{"formula": "Cu", "sg": "Fm-3m", "case": "randomly placed Zr atoms on Cu sites, 12.0 per 100 lattice sites, atoms at rest, averaged over directions", "xc": "r2SCAN + Kubo-Greenwood on PBEsol geometries", "ρ0 [uOhm cm]": 115, "ratio of residual resistivity ρ0 to defect content [μΩ cm per % of sites]": 9.6}
{"formula": "NiSi (nickel monosilicide)", "sg": "Pnma, #62", "case": "randomly distributed Co_Ni substitutional defects, mean over directions with stationary atoms, defect-to-lattice-site ratio 3.1:100, or 6% of the nickel positions", "xc": "PBEsol + Kubo-Greenwood", "remark": "the extrapolation to zero broadening is over 20% unsure", "ρ0 [uOhm cm]": 6.7, "ratio of residual resistivity ρ0 to defect content [μΩ cm per % of sites]": 2.1}
{"formula": "RuAl (ruthenium aluminide)", "sg": "Pm-3m, #221", "case": "random distribution of aluminum vacancies, defect site fraction 11.8/100 overall, 24% on Al sites, FM initial guess, static ions, mean over x, y and z, σ = σ_↑ + σ_↓", "xc": "r2SCAN + Kubo-Greenwood on PBEsol geometries", "remark": "spin mixing could raise it; this functional tends to overestimate metals' moments; relaxed without spin", "ρ0 [uOhm cm]": 83.6, "ratio of residual resistivity ρ0 to defect content [μΩ cm per % of sites]": 7.1}
{"formula": "Mo", "sg": "Im-3m", "case": "randomly placed V atoms on Mo sites, 6.0 per 100 lattice sites, atoms at rest, averaged over directions", "xc": "LDA + Kubo-Greenwood on PBEsol geometries", "remark": "the extrapolation to zero broadening is over 20% unsure", "ρ0 [uOhm cm]": 1.4, "ratio of residual resistivity ρ0 to defect content [μΩ cm per % of sites]": 0.23}